Computed values

Calculations on an N dangling bond (backed by two Si) near the interface of SiO2 on Si3N4 (model 2) (5.1 Å into the amorphous Si3N4 from interface 1) with TASK (remark: one site in one model; one charge is only metastable; the glass itself may hold the carrier; the same calculation in HSE06 missed its lab check) yield a trap energy ET − EV for the +1/0 transition, with respect to the a-Si3N4 valence band of -0.49 eV.